Calculated properties

- rutile SnO2 (P42/mnm, No. 136), Mg interstitial (Mg(i)), charge +2, defect conc. 1E20 cm-3, w/o free-carrier scattering: HSE06 (partly with r2SCAN force constants) + T-matrix and Boltzmann transport (remark: the same calculation in r2SCAN missed its lab check on dopants that give free carriers; the defect's scattering is probably a little low) mean phonon-defect scattering rate at 1.5 THz (force-constant perturbation only) 2.2 ns⁻¹, mean phonon-defect scattering rate at 2 THz (force-constant perturbation only) 8.9 ns⁻¹, mean phonon-defect scattering rate at 3 THz (force-constant perturbation only) 70 ns⁻¹, mean phonon-defect scattering rate at 4 THz (force-constant perturbation only) 87 ns⁻¹, mean phonon-defect scattering rate at 6 THz (force-constant perturbation only) 110 ns⁻¹, mean phonon-defect scattering rate at 8 THz (force-constant perturbation only) 120 ns⁻¹
- 3C-SiC, substitutional Fe impurity at the C site (Fe(C)), 1 × 10²⁰ defects per cm³ in the +3 charge state, 3 unpaired spins each, iron displaced to an interstitial-like position next to its vacated site, excluding scattering by free carriers: r2SCAN + T-matrix and Boltzmann transport (remark: this method missed its lab check on dopants that give free carriers; the defect's scattering is probably a little low; leaves out scattering by the defect's spin or reorientation) mean phonon-defect scattering rate at 2 THz (force-constant perturbation only) 0.46 ns⁻¹, mean phonon-defect scattering rate at 3 THz (force-constant perturbation only) 3.2 ns⁻¹, mean phonon-defect scattering rate at 4 THz (force-constant perturbation only) 19 ns⁻¹, mean phonon-defect scattering rate at 6 THz (force-constant perturbation only) 150 ns⁻¹, mean phonon-defect scattering rate at 8 THz (force-constant perturbation only) 180 ns⁻¹, mean phonon-defect scattering rate at 12 THz (force-constant perturbation only) 160 ns⁻¹